* ordered Ga₀.₅Al₀.₅ in P3̄m1: DFT (r2SCAN) density 4.75 g/cm³, states at Fermi level 0.342 per eV per atom
* beta-Li₂TiO₃: DFT (r2SCAN) density 3.46 g/cm³, energy above competing phases -56 meV/atom, cohesive energy 5.60 eV/atom; vs experiment: density = 3.43 g/cm³
* Ni₂Ga₃ in P3̄m1: DFT (r2SCAN) density 7.98 g/cm³, energy above competing phases -41 meV/atom, cohesive energy 3.99 eV/atom, states at Fermi level 0.26 per eV per atom
* kalsilite (KAlSiO₄) in P6₃: r²SCAN+rVV10 density 2.65 g/cm³, energy above competing phases -51 meV/atom, cohesive energy 6.04 eV/atom; vs experiment: density = 2.61 g/cm³ (kalsilite, hexagonal, specific gravity of mineral)